Crystal  Symmetry  observed  Functional  Remark  Result
Y4Ge2N  I4/mmm  -  r2SCAN  -  mean Bader basin volume (Y) 16.6 Å³; mean Bader basin volume (Ge) 39.2 Å³; mean Bader basin volume (N) 14.8 Å³
CuCoBr4  I-4  -  r2SCAN+U+rVV10  -  electron density of states mass 7.0 m_e; effective density of conduction states at 300 K 4.7e+20 per cm³; distance to the next conduction band of its spin 3.66 eV; distance to the conduction bottom of the other spin 2.07 eV; hole mass 2.4 m_e; hole density of states mass 3.6 m_e
Ca6PN2I3  C2/m  -  r2SCAN  -  r2SCAN gap without the coupling 2.43 eV
La15FeGe9  P63mc  -  r2SCAN  -  volume 29.8 Å³/atom
Tl4PbCl6  R-3c  -  r2SCAN+rVV10  -  energy of formation -1.25 eV/atom
C18H12N2NiS2  P21/c  -  r2SCAN+rVV10  -  nearest neighbours (H–C) 1.08 Å; nearest neighbours (N–C) 1.32 Å; nearest neighbours (C–C) 1.37 Å; nearest neighbours (C–S) 1.74 Å; nearest neighbours (N–Ni) 2.04 Å
Sr3Ga4Si2  C2/m  -  r2SCAN  -  wavelength (dip in reflectance) 440 nm; reflectance (dip in reflectance) 41 %
Mg3WO6  Pa-3  -  r2SCAN  -  mean Bader charge (Mg) 1.76 e; mean Bader charge (W) 3.17 e; mean Bader charge (O) -1.41 e
Nd3WO6(BO3)  P63  -  HSE06  4f levels left out  calculated band gap 4.89 eV
Ge2ON2  Cc  -  r2SCAN  -  shear modulus 66.9 GPa; Young's modulus 166 GPa; Poisson ratio 0.24; density 4.74 g/cm³; hydrostatic bulk modulus 101 GPa; universal anisotropy index 0.61
LaYSbTe  R3m  -  r2SCAN+rVV10  -  shear modulus 34.5 GPa; Young's modulus 87.2 GPa; Poisson ratio 0.27; density 6.25 g/cm³; hydrostatic bulk modulus 62.2 GPa; universal anisotropy index 2.0
Sr5SeS4  C2/m  -  r2SCAN + spin-orbit coupling  -  valence split off energy 0.19 eV; valence spin splitting 0.00 meV; valence spin splitting coefficient α 0.00 eV Å; conduction spin splitting 0.00 meV; conduction spin splitting coefficient α 0.00 eV Å
LaAgAl2  Cmcm  -  r2SCAN  -  states at the Fermi level 0.61 per eV per atom
Ca3P14  P21/c  -  r2SCAN shifted to the HSE06 gap  -  calculated onset above band gap 0.46 eV; onset of direct absorption at 10 per μm 2.86 eV; direct absorption at 589 nm 0.00 per μm; efficiency of an ideal solar cell 0.5 μm thick by direct absorption 9.3 %
YCuSnSeS2  Cmcm  -  r2SCAN  -  calculated least direct gap with spin-orbit coupling 1.62 eV
Ni8Pd  I4/mmm  -  r2SCAN  -  unscreened plasma energy of free electrons 6.90 eV; least unscreened plasma energy over polarisations 6.85 eV; plasmonic quality −ε1/ε2 at 633 nm 0.85; sunlight absorbed by an opaque piece 25 %; daylight through a 10 nm film 21 %; width of hyperbolic range 0.00 eV
Na2Mn3I2Cl6  R-3m  -  HSE06  -  calculated least direct gap 4.04 eV; calculated band gap with spin-orbit coupling 3.84 eV
Ce2NCl2F  Ibam  -  r2SCAN+U  -  quadrupole coupling size (Cl) 1.87 MHz; highest NQR line (Cl) 1.08 MHz; field gradient Vzz (F) -0.94 ×10²¹ V/m²; field gradient's asymmetry (F) 0.51
K2LiVSe4  Fddd  -  r2SCAN+rVV10  -  electron mass (along a) 1.1 m_e; electron mass (along c) 2.4 m_e; electron mass (along b) 5.7 m_e
C12H12Ag2N8Zn  P-421c  -  r2SCAN+rVV10 shifted to the HSE06 gap  -  onset of direct absorption at 1 per μm 4.99 eV; calculated onset above band gap 0.01 eV; onset of direct absorption at 10 per μm 5.16 eV; direct absorption at 589 nm 0.00 per μm; efficiency of an ideal solar cell 0.5 μm thick by direct absorption 0.0 %
Li6NBrCl2  C2/m  -  HSE06  -  calculated least direct gap 3.66 eV; calculated band gap with spin-orbit coupling 3.64 eV
C12H9Cl4N2O2  P-1  -  r2SCAN+rVV10  -  mean Bader charge (C) 0.35 e; mean Bader charge (H) 0.19 e; mean Bader charge (O) -1.20 e; mean Bader charge (N) -1.34 e; mean Bader charge (Cl) -0.22 e
C10H20N6NiO8S2  P-1  -  r2SCAN+rVV10 shifted to the HSE06 gap  -  refractive index at long wavelengths 1.71; electronic permittivity 2.91; refractive index at 589 nm 1.73; birefringence at long wavelengths 0.286; birefringence at 589 nm 0.310; Abbe number 40
Zr2Zn2Ga  Cmmm  -  r2SCAN  -  permittivity at 633 nm (ε1) 2.9; permittivity at 633 nm (ε2) 19
NiNTe  Immm  -  HSE06  -  calculated band gap 0.00 eV
Ba4Bi2O  P21/m  -  r2SCAN+rVV10  -  mean Bader charge (Ba) 1.28 e; mean Bader charge (Bi) -1.86 e; mean Bader charge (O) -1.43 e
bismuth orthophosphate  I41/amd  BiPO4 (monoclinic, P21/c): formation enthalpy -1173 kJ/mol  r2SCAN  -  energy of formation -2.06 eV/atom
WPd3  Pmmn  -  r2SCAN  -  interband ε2 (0.5 eV) 28; interband ε2 (0.75 eV) 26; interband ε2 (1 eV) 28; interband ε2 (1.25 eV) 43; interband ε2 (1.5 eV) 48; interband ε2 (2 eV) 32
C14H9BrN2O2  P21  -  r2SCAN+rVV10  -  energy above hull 322 meV/atom; cohesive energy 5.27 eV/atom; density 1.79 g/cm³
Ta4CoAl  P4/mcc  -  r2SCAN  -  shear modulus 107 GPa; Young's modulus 272 GPa; Poisson ratio 0.28; density 13.7 g/cm³; hydrostatic bulk modulus 202 GPa; universal anisotropy index 0.13
V6MoCr5  Cmmm  -  r2SCAN  -  log moment slope with log volume 5.42; hydrostatic bulk modulus 129 GPa
Sc2Co3Pt  R-3m  -  r2SCAN  -  resistivity times mean free path along worst axis 22.0 ×10⁻¹⁶ Ω m²; spin polarisation of current 41 %